DFT results

A neutral Na-on-Ta antisite in Na2TaNbO6 (R-3) (40-atom cell, from the pure elements) was studied in DFT (PBE) (remark: doubtful: it includes the strain energy of another functional's geometry), where its ΔEf equals 14.04 eV.
Within PBE+D3(BJ), copper dialuminide (CuAl2) (P-3m1, no. 164) is found to have an electronic DOS in a window of about ±0.4 eV centered on the Fermi energy of 0.252 states/eV per atom.